DFT results

crystal  system  functional  remark  result
a-Ga-Zn-O (cation ratio Ga:Zn = 2:1)  Zn atom (bonded to 6 O; 3.59 Å from the defect) at interstitial H (charge -1; as a hydroxyl; nearest metals Ga at 2.4 Å, Ga at 2.6 Å, Ga at 2.8 Å, Ga at 2.9 Å and Ga at 3.1 Å)  r2SCAN  such values missed their lab check; a learned potential made the glass; metals trap two of the electrons  ⁶⁷Zn quadrupolar coupling constant C_Q -14.5 MHz; quadrupolar asymmetry parameter ηQ 0.76
a-In-Zn-O (cation ratio In:Zn = 1:2)  Zn atom (bonded to 4 O; 3.53 Å from the defect) at interstitial H (charge -1; as H on metal; nearest metals Zn at 1.6 Å, In at 2.2 Å, Zn at 2.4 Å, Zn at 3.1 Å and In at 3.3 Å)  r2SCAN  such values missed their lab check; a learned potential made the glass; usually not the lowest form at this charge  ⁶⁷Zn quadrupolar coupling constant C_Q 29.4 MHz; quadrupolar asymmetry parameter ηQ 0.15
amorphous In-Zn oxide (In:Zn = 1:3)  Zn atom (bonded to 4 O at 1.96 to 2.03 Å), defect-free, quenched sample 7  LAK on r²SCAN geometries  such values missed their lab check; a learned potential made the glass  ⁶⁷Zn quadrupolar coupling constant C_Q -17.6 MHz
a-Ga-Zn-O (cation ratio Ga:Zn = 1:2)  Zn atom (bonded to 4 O; 3.83 Å from the defect) at an O vacancy (charge 0; the missing O was bonded to 2 Ga and 2 Zn; nearest metals Ga at 1.5 Å, Zn at 1.5 Å, Ga at 1.9 Å, Zn at 2.9 Å and Ga at 3.5 Å)  LAK on r²SCAN geometries  such values missed their lab check; a learned potential made the glass  ⁶⁷Zn quadrupolar coupling constant C_Q 17.0 MHz
amorphous In-Ga-Zn oxide (In:Ga:Zn = 2:1:2)  Zn atom (bonded to 4 O; 3.51 Å from the defect) at interstitial H (charge -1; as H on metal; nearest metals Zn at 1.7 Å, Zn at 1.8 Å, In at 3.0 Å, Ga at 3.0 Å and In at 3.2 Å)  LAK on r²SCAN geometries  such values missed their lab check; a learned potential made the glass; usually not the lowest form at this charge; the sign means little, as η is near 1  ⁶⁷Zn quadrupolar coupling constant C_Q -20.2 MHz
a-Ga-Zn-O (cation ratio Ga:Zn = 1:5)  Zn atom (bonded to 5 O; 3.44 Å from the defect) at an O vacancy (charge 0; the missing O was bonded to 1 Ga and 3 Zn; nearest metals Ga at 1.4 Å, Zn at 1.7 Å, Zn at 2.0 Å, Zn at 2.3 Å and Zn at 3.4 Å)  LAK on r²SCAN geometries  such values missed their lab check; a learned potential made the glass  ⁶⁷Zn quadrupolar coupling constant C_Q -11.8 MHz
a-InGaZnO (In:Ga:Zn = 1:3:6)  Zn atom (bonded to 4 O; to 5 O without the defect; 2.27 Å from the defect) at an O vacancy (charge +2; the missing O was bonded to 1 In, 1 Ga and 2 Zn; nearest metals Ga at 2.2 Å, Zn at 2.2 Å, Zn at 2.3 Å, In at 2.5 Å and Zn at 2.9 Å)  r2SCAN  such values missed their lab check; a learned potential made the glass  ⁶⁷Zn quadrupolar coupling constant C_Q 33.9 MHz; quadrupolar asymmetry parameter ηQ 0.21
InGaZnO4 in a low-density amorphous state at 4.75 g/cm³  Zn atom (bonded to 3 O; 2.43 Å from the defect) at two interstitial H from a split H2 (charge 0; as one H on metal and a hydroxyl; the metals nearest to either H are In at 1.7 Å, Zn at 2.4 Å, Zn at 2.4 Å, In at 2.8 Å and Zn at 3.4 Å)  LAK on r²SCAN geometries  such values missed their lab check; a learned potential made the glass; the structure isn't a minimum in HSE06  ⁶⁷Zn quadrupolar coupling constant C_Q -50.2 MHz
amorphous In-Ga-Zn oxide (In:Ga:Zn = 3:1:2)  Zn atom (bonded to 4 O; 3.81 Å from the defect) at interstitial H (charge -1; as a hydroxyl; nearest metals Zn at 2.4 Å, Zn at 2.5 Å, Ga at 2.9 Å, Ga at 3.2 Å and In at 3.3 Å)  r2SCAN  such values missed their lab check; a learned potential made the glass; it may ionize in a larger cell; metals trap two of the electrons, and in HSE06 such forms are almost never as stable as charge +1; includes a lasting rearrangement of the glass  ⁶⁷Zn quadrupolar coupling constant C_Q 13.7 MHz; quadrupolar asymmetry parameter ηQ 0.68
a-Ga-Zn-O (cation ratio Ga:Zn = 5:1)  Zn atom (bonded to 4 O; 2.78 Å from the defect) at an O vacancy holding one H (charge +1; as H on metal; the missing O was bonded to 3 Ga; nearest metals Ga at 1.8 Å, Ga at 1.8 Å, Ga at 2.0 Å, Zn at 2.9 Å and Ga at 3.0 Å)  r2SCAN  such values missed their lab check; a learned potential made the glass; the sign means little, as η is near 1  ⁶⁷Zn quadrupolar coupling constant C_Q -11.9 MHz; quadrupolar asymmetry parameter ηQ 0.96
a-InGaZnO (In:Ga:Zn = 5:1:6)  Zn atom (bonded to 4 O at 1.94 to 2.01 Å), defect-free quenched configuration #7  LAK on r²SCAN geometries  such values missed their lab check; a learned potential made the glass  ⁶⁷Zn quadrupolar coupling constant C_Q -11.8 MHz
a-In-Zn-O (cation ratio In:Zn = 1:1)  Zn atom (bonded to 4 O at 1.99 to 2.06 Å), defect-free quenched configuration #6  r²SCAN with semicore states  such values missed their lab check; a learned potential made the glass  ⁶⁷Zn quadrupolar coupling constant C_Q 37.0 MHz
a-In-Zn-O (cation ratio In:Zn = 1:5)  Zn atom (bonded to 5 O; 3.39 Å from the defect) at interstitial H (charge -1; as H on metal; nearest metals Zn at 1.7 Å, Zn at 1.7 Å, Zn at 2.9 Å, Zn at 3.1 Å and Zn at 3.2 Å)  r2SCAN  such values missed their lab check; a learned potential made the glass; usually not the lowest form at this charge  ⁶⁷Zn quadrupolar coupling constant C_Q 24.6 MHz; quadrupolar asymmetry parameter ηQ 0.36
a-InGaZnO (In:Ga:Zn = 2:3:1)  Zn atom (bonded to 4 O at 1.92 to 2.08 Å), defect-free quenched configuration #8  r²SCAN with semicore states  such values missed their lab check; a learned potential made the glass  ⁶⁷Zn quadrupolar coupling constant C_Q 14.2 MHz
a-InGaZnO (In:Ga:Zn = 1:1:4)  Zn atom (with a share of the trapped electrons; neighbours O at 2.01, 2.05 and 2.08 Å; nearest metal Zn at 2.44 Å; 4.5 Å from the defect) at interstitial H (charge -1; as a hydroxyl; nearest metals Zn at 2.3 Å, Zn at 2.5 Å, Zn at 2.5 Å, Zn at 2.6 Å and Zn at 2.9 Å)  r2SCAN  such values missed their lab check; a learned potential made the glass; metals trap two of the electrons, and in HSE06 such forms are almost never as stable as charge +1; includes a lasting rearrangement of the glass  ⁶⁷Zn quadrupolar coupling constant C_Q 14.7 MHz; quadrupolar asymmetry parameter ηQ 0.70
amorphous In-Ga-Zn oxide (In:Ga:Zn = 1:2:1)  Zn atom (neighbours O at 1.92, 1.95 and 2.02 Å; H at 1.80 and 1.89 Å; nearest metal Ga at 3.11 Å; 1.79 Å from the defect) at an O vacancy holding two H (charge 0; as two H on metals; the missing O was bonded to 1 In, 1 Ga and 1 Zn; nearest metals Zn at 1.8 Å, Ga at 2.1 Å, In at 2.6 Å, Ga at 3.1 Å and Ga at 3.2 Å)  LAK on r²SCAN geometries  such values missed their lab check; a learned potential made the glass  ⁶⁷Zn quadrupolar coupling constant C_Q 10.9 MHz; quadrupolar asymmetry parameter ηQ 0.43
a-Ga-Zn-O (cation ratio Ga:Zn = 1:1)  Zn atom (bonded to 4 O at 1.90 to 2.09 Å), defect-free quenched configuration #6  r²SCAN with semicore states  such values missed their lab check; a learned potential made the glass  ⁶⁷Zn quadrupolar coupling constant C_Q 19.2 MHz
amorphous In-Ga-Zn oxide (In:Ga:Zn = 1:3:2)  Zn atom (bonded to 4 O; 2.59 Å from the defect) at interstitial H (charge -1; as H on metal; nearest metals Ga at 1.8 Å, In at 2.1 Å, Ga at 2.5 Å, Zn at 2.6 Å and Ga at 2.6 Å)  LAK on r²SCAN geometries  such values missed their lab check; a learned potential made the glass; usually not the lowest form at this charge  ⁶⁷Zn quadrupolar coupling constant C_Q 14.9 MHz
a-InGaZnO (In:Ga:Zn = 3:1:1)  Zn atom (bonded to 4 O; to 5 O without the defect; 2.57 Å from the defect) at an O vacancy with one H 3.6 Å away (charge -1; as H on metal; the missing O was bonded to 2 In and 1 Zn; the metals nearest to the vacant site are In at 1.6 Å, In at 2.1 Å, In at 2.2 Å, Zn at 2.6 Å and Zn at 3.1 Å)  r2SCAN  such values missed their lab check; a learned potential made the glass; it may ionize in a larger cell; metals trap two of the electrons, and in HSE06 such forms are almost never as stable as charge +1; the sign means little, as η is near 1  ⁶⁷Zn quadrupolar coupling constant C_Q -23.1 MHz; quadrupolar asymmetry parameter ηQ 0.93
a-InGaZnO (In:Ga:Zn = 5:1:3)  Zn atom (bonded to 4 O; 3.65 Å from the defect) at an O vacancy (charge +2; the missing O was bonded to 2 In and 1 Ga; nearest metals In at 1.4 Å, In at 2.5 Å, Zn at 2.9 Å, Ga at 3.0 Å and Zn at 3.3 Å)  LAK on r²SCAN geometries  such values missed their lab check; a learned potential made the glass; includes a lasting rearrangement of the glass  ⁶⁷Zn quadrupolar coupling constant C_Q 24.3 MHz